Simulation summary

DFT (r2SCAN) predicts that Ti4Mn3Fe [I4/mmm] (I4/mmm order with 50% unlike pairs) has a D(E) averaged from about 0.4 eV below to about 0.4 eV above EF of 1.082 states/eV per atom and a configurational energy (P4/mmm ordering taken as zero) of 0.106 meV atom⁻¹. SCAN+rVV10 predicts that ordered Ba0.25Ca0.75O [Pm-3m] has an average volume per atom of 16.0 Å^3/atom. DFT-PBEsol predicts that Ba2BiTaO6 [C2/m] (+3% biaxial strain in the (010) plane) (remark: doubtful) has a harmonic average of the effective mass of holes over crystal directions of 0.443 m₀. DFT-PBEsol predicts that Mo3Rh4Ir [Cmm2] (remark: without LO-TO splitting) has a maximum zone-center phonon frequency (no LO-TO splitting) of 226 cm-1.